First-principles data

At the r²SCAN level, Ag₃KS₃SeZr [R3m] shows an average volume per atom of 27 Å³/atom. At the PET-OMAD-S (machine-learned potential) level, Ga₂NTi₆ [P4/mmm] shows an average volume per atom of 14 Å³/atom.